RuO2 (P42/mnm, tetragonal) by r2SCAN meta-GGA → lowest optical phonon frequency at Γ (imaginary shown as negative) 182.2 cm⁻¹
L12 Fe3Ga, uniaxial strain ∥ [001]: -2.4%, transverse dimensions constant by DFT (PBE) → lowest optical phonon frequency at Γ (imaginary shown as negative) 189.3 cm⁻¹
GaB5N4P2 (Amm2, orthorhombic) by GFN1-xTB (tight binding) → lowest optical phonon frequency at Γ (imaginary shown as negative) -310.4 cm⁻¹
wurtzite GaAs (P63mc, hexagonal), uniaxial strain ∥ [11-20]: +3.6%, transverse dimensions constant by DFT (PBE) → lowest optical phonon frequency at Γ (imaginary shown as negative) 55.69 cm⁻¹
half-Heusler YPtSb, -1% biaxial strain parallel to (001) by DFT (PBEsol) → lowest optical phonon frequency at Γ (imaginary shown as negative) 134.1 cm⁻¹
C (Fd-3m, cubic), +1% equibiaxial strain in (111), other strain components zero by AIREBO (force field) → lowest optical phonon frequency at Γ (imaginary shown as negative) 1583 cm⁻¹
LiBiNb2O6 (P4/mmm) by DFT (PBE) → lowest optical phonon frequency at Γ (imaginary shown as negative) -194.2 cm⁻¹
GaAl4 (I4/mmm, tetragonal) by MACE-MPA-0 (machine-learned potential) → lowest optical phonon frequency at Γ (imaginary shown as negative) 66.42 cm⁻¹
CoAgAl (I4mm, tetragonal) by MACE-MPA-0 (machine-learned potential) → lowest optical phonon frequency at Γ (imaginary shown as negative) 105.4 cm⁻¹
SnSiO4 (F-43m, cubic) by rigid-ion Morse (force field) → lowest optical phonon frequency at Γ (imaginary shown as negative) 76.59 cm⁻¹
Al3As2Bi (P3m1, trigonal), in the Al3As2Sb lattice by PET-MAD-S 1.6 (machine-learned potential) → lowest optical phonon frequency at Γ (imaginary shown as negative) 45.84 cm⁻¹
hcp Co, -4.5% biaxial strain parallel to (0001) by SevenNet-l3i5 (machine-learned potential) → lowest optical phonon frequency at Γ (imaginary shown as negative) 146.7 cm⁻¹
CdMg3S3Se (P3m1) by PET-MAD-S 1.6+D3(BJ) (machine-learned potential) → lowest optical phonon frequency at Γ (imaginary shown as negative) 42.22 cm⁻¹
cubic SrZrO3 (Pm-3m, cubic) by MACE-MPA-0 (machine-learned potential) → lowest optical phonon frequency at Γ (imaginary shown as negative) -81.70 cm⁻¹
NbP (I41md) by MACE-MPA-0 (machine-learned potential) → lowest optical phonon frequency at Γ (imaginary shown as negative) 138.7 cm⁻¹
FeNi6Al (P4/mmm, tetragonal) by SevenNet-0 (machine-learned potential) → lowest optical phonon frequency at Γ (imaginary shown as negative) 116.4 cm⁻¹